formula  system  method  remark  Gibbs energy of the first transition state relative to the separated reactants (In-Sb breaks, 25 °C) [kJ/mol]
the aqueous cleavage of the In-Sb bond of InCl2(H2O)-SbH2 (a cluster model of InSb) by OH⁻  3 further explicit waters, etchant at 1 mol/L, hydrolysis  r2SCAN-D4/SMD//B3LYP-D4  this method missed its lab check; no saddle was found, so a constrained structure stands in for it; includes the metal's uptake of water; the metal may hold too few waters  74.7